Simulation summary

When an O atom (bonded to 3 Ga at 1.82 to 2.09 Å) in a-InGaZnO4 obtained at a quenching rate of 270 K ps⁻¹ (pristine structure from quench run 3) is calculated with DFT-r2SCAN (remark: such values missed their lab check; a learned potential made the glass), the quadrupole coupling C_Q of ¹⁷O is 5.13 MHz and the field-gradient asymmetry η is 0.06.

We ran LAK on r2SCAN geometries on an O atom (bonded to 4 In; 2.70 Å from the defect) at an O vacancy holding one H (charge +1; as H on metal; the missing O was bonded to 3 In and 1 Zn; nearest metals In at 2.1 Å, In at 2.3 Å, Zn at 2.4 Å, In at 2.7 Å and Zn at 3.1 Å) in In-Ga-Zn oxide (amorphous, 4:2:3 metal atomic ratio) (remark: such values missed their lab check; a learned potential made the glass) and found that its quadrupole coupling C_Q of ¹⁷O is -3.69 MHz.